DFT results

With LDA on r2SCAN+rVV10 geometries, we obtain for a ferroelectric Pca2_1 HfO2(001) film sandwiched between Mo(110) electrodes under short-circuit conditions (8 cation planes thick, bcc Mo strained to fit the film, abrupt single-domain model, polarization counted from cubic fluorite, with 1 O removed for each outermost cation at its top interface, at the top electrode) (remark: the same calculation in r2SCAN+rVV10 missed its lab check; includes any change in the interface's bonding) an n-type SBH difference between polarization states (away from minus toward the electrode) of 0.83 eV. With RPBE//rev-vdW-DF2, we obtain for the surface step MoOF4* + H* → MoOF3* + HF* on an Mo(110) slab carrying 10.7 preadsorbed H atoms per nm² (slab cell with a surface area of 1.12 nm²) (remark: the barrier may be too high, as the path starts above the reactants' lowest state; the barrier may be too low, as DFT didn't follow the whole path) an ETS − EIS, with the reactants adsorbed separately as the initial state of 1.75 eV. Calculations on a bismuth-on-nitrogen substitution in hexagonal VN (P-6m2) with PBEsol on r2SCAN geometries (remark: not checked against measurements) yield a dissolution energy of Bi with bulk Bi and N2 as reference states of 14.15 eV. With harmonic transition-state theory on RPBE//rev-vdW-DF2, we obtain for the reaction Ir(EtCp)(chd)* → Ir(EtCp)* + chd* on Ir(111) precovered with 5.6 NH per nm² (1.61 nm² cell, chd: 1,3-cyclohexadiene) (remark: the layer rearranges into a lower form than its reference; the surface itself rearranges; counts from the reactant's rearranged layer; the top may be too high, as its layer is in a higher form than the reactant's; the search may have missed a lower arrangement of the layer; DFT didn't follow the whole path; may be too fast, as any rise to the separated fragments isn't counted; the reactant is unbound in this method, so this means little) a log10 of the forward rate constant in s⁻¹ at 200 °C of -13.8, a log10 of the forward rate constant in s⁻¹ at 300 °C of -9.1 and a log10 of the forward rate constant in s⁻¹ at 400 °C of -5.7. With rev-vdW-DF2, we obtain for *CH3CH2OH → *CH3CHOH + *H on CH3*-precovered Ru(0001), 5.9 CH3* nm⁻² (slab cell with a surface area of 1.02 nm²) (remark: this method missed its lab check on clean surfaces' barriers; it binds differently on the clean surface) a change in transition-state energy from the clean surface, with both energies relative to the gas of 0.54 eV. With TASK, we obtain for the P vacancy-F complex in the near-interface region of coherent In0.5Ga0.5As on (001) InP (located in InP, interface 1 at a distance of 2.3 Å) (remark: one site in one model; shallow levels aren't counted; includes a wider rearrangement of the stack) a stable charge state at the VBM of In0.5Ga0.5As of 2 e and a lowest-energy charge state with the Fermi level at the In0.5Ga0.5As CBM of 0.00 e. Calculations on the splitting of surface-bound CH3CHCH2N(CH3)CH3 into surface-bound CH3CHCHN(CH3)CH3 and one hydrogen adatom on the nickel/silicon-terminated (010) face of NiSi (b the shortest axis, c the longest) with r2SCAN+rVV10//rev-vdW-DF2 (remark: the same calculation in rev-vdW-DF2 missed its lab check; a much lower path may exist) yield a forward barrier Ea,fwd, referenced to the adsorbed reactant of 1.37 eV. Calculations on an O atom (bonded to 2 In and 1 Ga; 2.92 Å from the defect) at an O vacancy with one H 3.6 Å away (charge -1; as H on metal; the missing O was bonded to 3 In and 1 Ga; the metals nearest to the vacant site are Ga at 1.3 Å, In at 1.7 Å, In at 2.6 Å, In at 2.6 Å and In at 3.7 Å) in a-InGaO (In:Ga = 3:1) with LAK on r2SCAN geometries (remark: such values missed their lab check; a learned potential made the glass; metals trap two of the electrons, and in HSE06 such forms are almost never as stable as charge +1) yield an oxygen-17 quadrupolar coupling C_Q of 4.05 MHz. With HSE06 on r2SCAN geometries, we obtain for a Ga atom (bonded to 5 O at 1.84 to 2.15 Å) in amorphous 2:3:1 indium-gallium-zinc oxide (undefected host, quenched structure no. 5) (remark: such values missed their lab check; a learned potential made the glass) a ⁷¹Ga QCC (C_Q) of -22.8 MHz. Calculations on the complex formed by a tungsten-on-indium substitution and a vacancy on the indium sublattice in monoclinic InGaZnO4 (P2/m) (Ga and Zn ordered in rows, charge -1, spin 1/2, on the In site with 6 O at a mean 2.19 Å and the In site with 6 O at a mean 2.19 Å, about C1 symmetry, nucleus: Zn with 4 O at 1.96 to 2.03 Å, 3.58 Å from the atom with the most spin) with PBEsol on HSE06 geometries (remark: sensitive to the k-mesh; the isotropic part lacks core polarization) yield a ⁶⁷Zn Fermi contact parameter a of 3.48 MHz and a ⁶⁷Zn anisotropic hyperfine constant b (A∥ = a + 2b) of 0.33 MHz. With DFT-HSE06, we obtain for C on O's site next to La on Hf's site in monoclinic HfO2 (P21/c) (on the O site with 3 Hf neighbours at a mean 2.08 Å, net spin 1 μB at charge +2 and 2 μB at charge +1, in a metastable form at charge +2) (remark: it has rearranged away from the named sites; one charge is never the lowest (negative U); the host also self-traps holes; such energies were too low in their lab check) a vertical emission energy for radiative capture of a hole by the defect in charge state +1 of 1.01 eV and an optical ionization energy (vertical) for hole detrapping from charge +2 of 3.87 eV. Calculations on wurtzite GaN with Ca on 16.7% of the cation sites and Zr on 16.7% of the cation sites ((0001) film at 0% biaxial strain, one quasi-random Ga32Ca8Zr8N48 cell, single domain) with DFT (LDA) (remark: not checked against measurements) yield a stiffness matrix element C11 of 245 GPa, a stiffness matrix element C12 of 130 GPa, a stiffness matrix element C13 of 118 GPa, a stiffness matrix element C33 of 214 GPa and a stiffness matrix element C44 of 63 GPa.